DFT results

Calculations on Te₂SO₇ (Pmn2₁, #31) with r2SCAN+rVV10 yield a switching barrier upper bound of 140 meV/atom and a polar well depth upper bound of 140 meV/atom.

With r2SCAN, we obtain for La3Si6N11 (P4bm) a switching barrier upper bound of 290 meV/atom, a polar well depth upper bound of 290 meV/atom and an ideal switching field upper bound of 51.3 MV/cm.

With r2SCAN, we obtain for alpha-LiSiON a switching barrier upper bound of 185 meV/atom, a polar well depth upper bound of 185 meV/atom and an ideal switching field upper bound of 56.9 MV/cm.

With r2SCAN, we obtain for Rb₂W₃O₁₂Te (P31c, #159) a switching barrier upper bound of 90.4 meV/atom, a polar well depth upper bound of 90.4 meV/atom and an ideal switching field upper bound of 25.2 MV/cm.

With r2SCAN, we obtain for AgAsO₂ (C2, #5) a switching barrier upper bound of 58.9 meV/atom, a polar well depth upper bound of 58.9 meV/atom and an ideal switching field upper bound of 22.2 MV/cm.

Calculations on CdLi₂SiO₄ (Pmn2₁, #31) with r2SCAN yield a switching barrier upper bound of 117 meV/atom, a polar well depth upper bound of 117 meV/atom and a non-polar reference's energy above the crystal of 117 meV/atom.

Calculations on SnCa₂GeN₄ (Pmn2₁, #31) with r2SCAN yield a switching barrier upper bound of 120 meV/atom, a polar well depth upper bound of 120 meV/atom and a non-polar reference's energy above the crystal of 120 meV/atom.